| crystal | space group | method | remark | result |
|---|---|---|---|---|
| CdSiPAs | #24 | CAM-B3LYP | - | theoretical E_gap 4.4 eV |
| cadmium mercury selenide CdHgSe2 | #31 | DFT (PBEsol) | without LO-TO splitting | highest optical phonon frequency at Γ 185 cm-1 |